Simulation summary

1. solid Nb2I10, molecular crystal, space group P-1, 1 formula unit per primitive cell: rev-vdW-DF2 (remark: the crystal's vibrations may need more k-points) wavenumber of the lowest-lying optical phonon at the Brillouin zone center 28 cm^-1